Simulation summary

With r2SCAN, we obtain for hexagonal ThGa₂ [P6/mmm, No. 191] a mean Th Bader volume of 25.0 Å3 and a mean Ga Bader volume of 20.8 Å3. Calculations on luzonite-type InGa₃P₄ with r2SCAN yield a bulk elastic modulus of 82 GPa. Calculations on orthorhombic Sr₂IrIn [Amm2, No. 38] with r2SCAN (remark: metallic, and in good metals electrons carry most of the heat) yield a Pugh's ductility index (B/G) of 2.21, a longitudinal wave velocity of 3.03 km/s, a transverse wave speed cT of 1.61 km/s, a mean acoustic wave velocity of 1.80 km/s, a Debye temperature θD of 171 K and a minimal lattice thermal conductivity (k_min) of 0.36 W/(m K). Calculations on hexagonal K₂BO₃ [P6₃/mmc, No. 194] with r2SCAN shifted to the HSE06 gap yield a refractive index in the long-wavelength limit of 1.71, an electronic dielectric constant of 2.92, a n at 589 nm of 2.60, a birefringence in the long-wavelength limit of 0.362, a double refraction for 589 nm light of 1.617 and a lowest photon energy with direct absorption coefficient α_dir ≥ 1 μm⁻¹ of 2.13 eV. With r2SCAN, we obtain for orthorhombic Ca₂Pt₆BP [Pmmn, No. 59] a theoretical electronic band gap Eg with SOC included of 0.00 eV. Calculations on monoclinic Ta₂WMo₈ [C2/m, No. 12] with r2SCAN yield an abs. cross section per particle volume (small sphere in water, 400–700 nm) of 9.9 μm²/μm³ and an abs. cross section per particle volume (small sphere in water, 700–1350 nm) of 4.0 μm²/μm³. Calculations on monoclinic C₃H₈N₂S₂ [P2₁/c, No. 14] with r2SCAN+rVV10 yield a b-axis hole effective mass of 9.7 m_e and an a-axis hole mass mh,a of 15 m_e. With r2SCAN, we obtain for hexagonal lutetium scandium oxide (LuScO₃) [P6₃/mmc, No. 194] a shortest Sc–O bond length of 2.03 Å and a shortest Lu–O bond length of 2.26 Å.